Compound	Case	Theory	Remark	Lowest principal value of the defect elastic dipole, q = -2, Fermi energy at the valence-band maximum (expansion positive) [eV]	Intermediate principal value of the elastic dipole tensor (positive = expansive) for charge state -2, Fermi level at the VBM [eV]	Elastic dipole tensor, max. principal value (q = -2, E_F at VBM, > 0 for expansion) [eV]
hexagonal La₂O₃	strontium–hydrogen complex (Sr_La–Hᵢ), ground-state configuration in each charge state	DD-r2SCAN	the pair may not be bound; not checked against measurements	2.1	9.1	9.5